DFT results

We ran PBEsol on Fe2O3 in R-3c, No. 167 and found that its density of states within about 0.2 eV of the Fermi level is 0.792 states/eV per atom, its spin polarisation near the Fermi level is -98.52 % and its largest spin moment on one atom is 0.939 μB. When Fe2O3 (α, R-3c) is measured, the ordered moment is 4.9 μB (for Fe, 4.2 K). When SrNi2As2 in P4/nmm, No. 129 is calculated with PBEsol, the density of states within about 0.2 eV of the Fermi level is 0.650 states/eV per atom.